First-principles data

H2 adsorbed on Ru(0001) precovered with 1.3 dmpd per nm², 1.59 nm² cell, dmpd: 2,4-dimethylpentadienyl / rev-vdW-DF2 (remark: this method missed its lab check on clean surfaces; it may split as it lands; the clean surface's cell may differ in width) / change in adsorbate binding energy from the clean surface (positive = weakened, negative = strengthened) -0.01 eV
HCOO(ads) on PhEt/Mo(110) (PhEt coverage 1.7 nm⁻²), 1.75 nm² cell, PhEt: ethylbenzene / optB88-vdW//rev-vdW-DF2 (remark: the same calculation in rev-vdW-DF2 missed its lab check on clean surfaces; the search may have missed a lower arrangement of the layer; the clean surface's cell may differ in width) / change in adsorbate binding energy from the clean surface (positive = weakened, negative = strengthened) -0.12 eV